Computed values

a-Ga-Zn-O (cation ratio Ga:Zn = 2:1), Zn atom (bonded to 4 O at 1.89 to 2.05 Å), defect-free, melt-quenched sample 5 by r²SCAN (remark: such values missed their lab check; a learned potential made the glass) => quadrupole coupling C_Q of ⁶⁷Zn 22.8 MHz, field-gradient asymmetry η 0.36
CoSi2 [Fm-3m], dissolved Ga, rich limits set by the pure elements or spontaneous vacancies, ignoring other compounds by r²SCAN (remark: this method missed its lab check; this route is in doubt) => equilibrium activation energy of diffusion by Si vacancies, from its most stable site (Co-rich) 3.25 eV, equilibrium activation energy of diffusion by Si vacancies, from its most stable site (Si-rich) 3.86 eV
zinc blende Si0.5Ge0.5 [F-43m], vacancy-P pair (Va(Si)–P(Ge)), atomically ordered alloy, net magnetization 1 μB/cell (q = 0), 2 μB/cell (q = -1) by HSE06 (remark: the spin is unsure) => transition level above valence band (0/-1) 0.47 eV, transition level below conduction band (0/-1) 0.62 eV
polar Pca2_1 HfO2(001) slab between the Ti faces of two TiN(111) electrodes shorted together, 8 cation planes thick, rock-salt TiN strained to fit the film, abrupt single-domain model, polarization counted from cubic fluorite, with 1/2 O removed and 1/2 N added for each outermost cation at its top interface, polarized toward the top interface by RPBE on r2SCAN+rVV10 geometries (remark: not checked against measurements; a band edge is near the Fermi level in r2SCAN+rVV10, so carriers may spill into the film; electrons in the film probably pin an interface's barrier) => shift of the top interface's electron barrier from the stoichiometric interface's -0.93 eV
attack of aqueous F⁻, accompanied by NH4⁺, that breaks the Si–Si bond of the Si cluster model SiHF2-SiH3, explicit solvation by 3 extra waters, 1 molar etchant in preassociated form, associative channel by r2SCAN-D4/SMD//B3LYP-D4 (remark: this method missed its lab check; in ωB97M-V/SMD it lies below a neighboring minimum, so is no barrier from that side) => Gibbs energy of the third transition state relative to the separated reactants (2 H transfers, 25 °C) 19.4 kJ/mol
AlH(CH3)2* → AlH(CH3)* + CH3* on Cp-precovered (3.7 nm⁻²) Al/Ni-terminated NiAl(110), simulation cell of 1.64 nm² in the surface plane by RPBE//rev-vdW-DF2 (remark: the barrier may be far too high, as the path may not begin at the reactant's lowest pose; any barrier to entering the layer is left out) => energy of the transition state relative to the gas-phase reactant 0.76 eV
aqueous conversion of [Bi(C2H6NO)(C2H8NO)(H2O)4]³⁺ (distorted pentagonal bipyramidal, singlet, ligand bound by 1 alcohol O, 1 alcohol OH and 1 amine N, protonated at amine N and coordinated alcohol O) to [Bi(C2H7NO)(C2H8NO)(OH)(H2O)4]³⁺ (pentagonal bipyramidal, singlet, ligand bound by 1 alcohol O and 1 alcohol OH, protonated at amine N ×2 and coordinated alcohol O), balanced by liquid water; ligand, in any protonation state: ethanolamine by ωB97M-V/SMD//B3LYP-D4 with no outer waters (remark: not checked against measurements) => standard Gibbs energy change at 25 °C 19.7 kJ/mol
SiH2I2 on the Si-terminated tetragonal MoSi2(112) surface at an initial Br coverage of 6.5 atoms/nm², simulation cell of 1.24 nm² in the surface plane by rev-vdW-DF2 (remark: this method missed its lab check on clean surfaces; the surface itself rearranges; the layer has a lower arrangement that the search missed) => adsorption energy (negative if bound) -0.47 eV, change in adsorption energy from the clean surface (positive if weaker) 0.17 eV
Zr–O bond cleavage in Zr(OH)3-OZr(OH)3 (a cluster model of ZrO2) by OH⁻ in aqueous solution, 1 extra explicit H2O, 1 M etchant, hydrolysis by ωB97M-V/SMD//B3LYP-D4 (remark: this method missed its lab check; includes the metal's uptake of water; the metal may hold too few waters; with so few waters the separated reactants lie too high, so the etchant seems too reactive; forms with a further bridge, which can be much lower, were left out) => Gibbs energy of the reactant complex relative to the separated reactants (25 °C) -95.3 kJ/mol, Gibbs energy of the transition state relative to the separated reactants (Zr-O breaks, 25 °C) -38.8 kJ/mol, Gibbs energy of the product complex relative to the separated reactants (25 °C) -40.5 kJ/mol
a-InGaZnO4 surface at a coverage of 6.9 OH/nm², band of the bend of OH bonded to Ga and In (the 3rd highest in wavenumber of 4 such; 2 modes per cell) at the reacting site before the step O-H* + O-AlCl2* → (O)2AlCl* + HCl (earlier: AlCl3 monomer binds at O-H and loses Cl as HCl), lateral cell size 1.2 nm² by rev-vdW-DF2 (remark: not checked against measurements; one small patch, and a learned potential made the glass; other bonds also changed, which the equation doesn't show) => infrared intensity (per cell, field normal to the surface) 14 km/mol
the reaction Cu(P(CH3)3)(acac)(g) + 2 [AlH(CH3)2]2(g) → CuAl(s) + Al(acac)(CH3)2(g) + 2 Al(CH3)3(g) + P(CH3)3(g) + 2 H2(g), acac: acetylacetonate by rev-vdW-DF2 (remark: this method missed its lab check, putting depositions too far uphill) => electronic reaction energy -1.48 eV, reaction free energy with each gas at 1 bar (200 °C) -3.51 eV, reaction free energy with each gas at 1 bar (300 °C) -3.89 eV, reaction free energy with each gas at 1 bar (400 °C) -4.28 eV
hydroxylated bixbyite Y2O3(111) with 3.1×10¹⁴ cm⁻² bridging OH groups, reaction O-H* + SiH3(NiPr2) → O-SiH3* + HNiPr2 (first ligand exchange), 1.94 nm² slab cell by RPBE//r2SCAN+rVV10 (remark: not checked against measurements) => adsorption energy before reaction (negative if bound) 0.32 eV, reaction energy (from the separated reactants to the separated products) 0.37 eV, reaction energy (from the separated reactants to the separated products, at the best site found) -0.83 eV, reaction energy (from the separated reactants to the adsorbed products, before desorption) 0.50 eV, desorption energy of the gaseous product -0.13 eV